Computed values

When a (110)-oriented surface of PbHfO$_{3}$ (C2/m) (film 11.2 angstroms in thickness) is calculated with r²SCAN+rVV10, the ionization potential is 5.3 eV. When the (100) surface of LaCoSb2 (P4/nmm) (8.7 Å film) is calculated with DFT-HSE06 (remark: doubtful), the E$_{vac}$ − E$_{F}$ is 3.6 eV. When Cs$_{2}$GeBrCl$_{4}$I (I4mm) is calculated with DFT-HSE06, the directional harmonic mean hole mass ⟨1/m$_{h}$*⟩⁻¹ is 1.301 m_e and the enthalpy of mixing ΔH$_{mix}$ from the I4mm end members Cs$_{2}$GeCl$_{5}$I and Cs$_{2}$GeBr$_{5}$I is 1.470 meV per atom. We ran DFT-r2SCAN on Sr2CoVO6 (Fm-3m) and found that its G$_{VRH}$ is 113.6 GPa, its Hill-averaged Young's modulus is 285.2 GPa, its C11 is 319.4 GPa, its C12 is 131.3 GPa, its C44 is 128.9 GPa and its polycrystalline Poisson's ratio ν (Hill average) is 0.255. We ran mBEEF on neutral Au on the Ag site in Au$_{2}$Ag (Pnma) (24 atoms per supercell) and found that its electronic density of states near the Fermi level (within about 0.4 eV) is 0.257 states/eV per atom. We ran DFT-HSE06 on a (110)-oriented surface of Pt$_{4}$PdZn$_{5}$ (P4/mmm) (film 6.0 angstroms in thickness) and found that its theoretical energy gap is 0.0 eV. When MgTiCu$_{4}$ (F$\bar{4}$3m) is calculated with v2-sregTM, the electronic density of states near the Fermi level (within about 0.4 eV) is 0.665 states/eV per atom. We ran DFT-PBEsol on the (100) surface of Mg2Rh2Si (P4/mbm) (12.1 Å film) and found that its theoretical energy gap is 0.0 eV. We ran DFT-PBEsol on the (100) surface of LaPt2Ge (Pnma) (3.8 Å film) (remark: doubtful) and found that its electronic density of states near the Fermi level (within about 0.2 eV) is 0.580 states/eV per atom. We ran PET-OMat-S (machine-learned potential) on TiRh$_{3}$Au$_{5}$ (Imm2) and found that its average volume per atom is 16 Å3/atom. We ran DFT-r2SCAN on the (10-10) surface of Pd4Cu3Al2 (P-3m1) (10.9 Å film) (remark: doubtful) and found that its electronic density of states near the Fermi level (within about 0.2 eV) is 0.331 states/eV per atom. When Cu substituting for Pd in Pd2P (Fm-3m) (1 in 16) is calculated with DFT-r2SCAN, the lattice constant a is 5.677 Å, the avg. dopant–NN distance (4 neighbors) is 2.397 Å and the ΔV$_{atom}$/V$_{atom}$ is -0.750 %. We ran PBE0 on Cu substituting for Ga in orthorhombic LaGaO3 (Pnma) (1 in 8) and found that its theoretical ε(lowest unoccupied) − ε(highest occupied) is 3.345 eV, its total spin magnetic moment of the cell is 2 μB and its max. atomic spin moment m$_{s}$ is 1.100 μB. We ran DD-PBE0 on LiNbO$_{2}$ (P6$_{3}$/mmc) and found that its theoretical width of the largest electronic gap close to E$_{F}$ is 2.383 eV and its theoretical ε(lowest unoccupied) − ε(highest occupied) is 2.383 eV. When an I dopant on a Te site (5-fold site) in Sc$_{4}$Te$_{4}$Se (C2/m) (1 out of 12) is calculated with DFT-HSE06, the substitution energy is 0.8 eV. We ran HSEsol on a (110)-oriented surface of VInF$_{3}$ (C2/m) (film 11.1 angstroms in thickness) and found that its max. atomic spin moment m$_{s}$ is 2.022 μB.